Computed values

When the (0001) surface of hexagonal diamond Si in P63/mmc (9.5 Å film, hydrogen-capped) is calculated with HSE06@PBE, the ionization potential is 4.9 eV. When the (001) surface of YbTe in Fm-3m (12.5 Å film) is calculated with r²SCAN+D4 (remark: 4f levels left out), the electron affinity is 3.0 eV. When Ir2PdNiSi3Ge in Pm is calculated with MACE-MPA-0 (machine-learned potential), the transverse speed of sound in a polycrystal is 2.672 km/s and the elastic Debye temperature is 366.1 K. When substitutional Ge on the P site (site 8 of 8) in monoclinic ordered In0.375Al0.625P in Cm, monoclinic (substituted fraction x = 1/16) is calculated with PET-OMat-S (machine-learned potential), the substitution energy is 1.8 eV. When rhombohedral CaHfO2F2 in R3m, rhombohedral is calculated with DFT (PBE), the computed band gap is 5.6 eV. When a (100)-oriented surface of Cu2Sb-type MnAlGe in P4/nmm, tetragonal (5.8 Å slab) is calculated with DFT-LDA, the density of states within about 0.2 eV of the Fermi level is 0.849 states/eV per atom, the spin polarisation near the Fermi level is -28.50 % and the largest spin moment on one atom is 2.929 μB. When zinc-blende HfN is calculated with DFT (PBE), the lattice constant a is 4.907 Å. When monoclinic Pb4SOSeTe in P2/m, monoclinic is calculated with DFT (PBE), the formation energy is -0.5 eV/atom. We ran DFT (PBE) on cubic ordered InAs0.75P0.25 in P-43m, cubic and found that its volume is 29 Å³/atom. We ran DFT (PBE) on the (100) surface of CsCuCl2Br in Cmcm (7.2 Å film) (remark: doubtful: it includes the strain energy of another functional's geometry) and found that its surface energy is 0.2 J/m2. When a (010)-oriented surface of orthorhombic InI in Cmcm, orthorhombic (6.2 Å slab) is calculated with DFT (PBEsol), the computed band gap is 1.9 eV. We ran DFT-LDA on substitutional Ga on the Ge site (6-fold site) in orthorhombic ZrGe3Si2N8 in Imm2, orthorhombic (substituted fraction x = 1/6) (remark: doubtful: the moment doesn't fit the electron count, so bands are partly filled on this k-mesh) and found that its net spin moment of the cell is 0.816 μB and its largest spin moment on one atom is 0.176 μB.